Computed values

According to r2SCAN+D3(BJ), C18H12N2S2 in P-1, #2 (at 8 GPa) has a longest S–X distance (X = first-shell neighbor) of 1.660 Å and a relative change in volume ΔV/V_0 of -22.26 %.
At the PET-MAD-S 1.6 (machine-learned potential) level, ordered Sc0.6In0.2Al0.2N in R3m, #160 (-0.75% biaxial strain in the (10-10) plane) shows a mean atomic volume of 10.8 Å3/atom.